Computed values

| compound | symmetry | case | functional | remark | result |
|---|---|---|---|---|---|
| Cl1 Cs5 F4 | C2/m | - | DFT (PBEsol) | - | calculated band gap 5.15 eV |
| OsBiSe | P21/c | (010) surface, 16.0 Å film | OFR2 | - | ionization energy 4.46 eV |
| PdNi4 | I4/m | (110) surface, 8.0 Å film | DFT (r2SCAN) | - | net magnetic moment μ 0.73 μB per atom |
| Hg1 Se2 Te1 Zn2 | P3m1 | neutral Te vacancy (V<sub>Te</sub>), relative to the pure elements, supercell of 24 atoms | PET-OMAD-S+D3(BJ) (machine-learned potential) | - | formation energy 1.78 eV |
| Bi2 Cl2 Mg1 Mn1 S4 | C2/m | - | r2SCAN+rVV10 | not the ground state | highest spin moment of any atom 4.421 μB |
| Zn3S2Te | P3m1 | (11-20) surface, 4.0 Å film | hybrid DFT (HSE06) | - | calculated lowest direct bandgap 3.707 eV |
| Zr2AsN | - | (110) film, about 8 Å thick ({100} on the underlying cubic axes) | DFT (r2SCAN) | - | calculated band gap 0.00 eV |
| Bi1 In2 O4 Sb1 | P2/m | - | DFT-LDA | doubtful | density of states N(E) averaged over approximately E<sub>F</sub> ± 0.4 eV 0.184 states/eV per atom |
| Ge7 Si2 Sn3 | P3m1 | - | DFT-LDA | doubtful | density of states N(E) averaged over approximately E<sub>F</sub> ± 0.4 eV 0.186 states/eV per atom |
| BaPd2PAs | I4/mmm | neutral P vacancy, 30-atom cell | mBEEF | - | density of states N(E) averaged over approximately E<sub>F</sub> ± 0.4 eV 0.361 states/eV per atom |
| Ca2Pd6Ga | C2/m | (001) surface, 5.9 Å film | MS-PBEl | - | electron work function 4.69 eV |
| N3 Sc2 Zr2 | C2/m | - | DFT (r2SCAN) | - | volume 13.5 Å3/atom |
| Ag2SnSbTe4 | P2/m | Bi substituting for Sb, 1 in 4 | optB88-vdW | doubtful: it includes the strain energy of another functional's geometry | energy of substitution -0.20 eV |
| Co1 Cu1 Ti2 | P4mm | - | DFT (PBEsol) | without LO-TO splitting | top zone-centre optical mode 288 cm⁻¹ |
| Ni2 Ta3 | I4/mmm | neutral Ta vacancy (V<sub>Ta</sub>) (13-fold site), cell size N<sub>atoms</sub> = 25 | hybrid DFT (HSE06) | - | density of states N(E) averaged over approximately E<sub>F</sub> ± 0.4 eV 0.591 states/eV per atom |
| CaMg3Al8 | P3m1 | Ge substituting for Al (site 4 of 4), 1 in 24 | hybrid DFT (HSE06) | - | density of states N(E) averaged over approximately E<sub>F</sub> ± 0.4 eV 0.368 states/eV per atom |